First-principles data

the second transition state in the aqueous cleavage of the Ta-O bond of TaO(OH)2-OTaO(OH)2 (a cluster model of Ta2O5) by HF2⁻ (3 further explicit waters, etchant at 1 mol/L, a path on which the metal first binds the new group; at this point: H transfer) was studied in ωB97M-V/SMD//B3LYP-D4, where its Wiberg index of the scissile Ta–O bond to the leaving group equals 0.65, its IAO net charge q(Ta) of the central atom equals 2.02 e and its charge of the departing O atom in the intrinsic atomic orbital basis equals -0.85 e.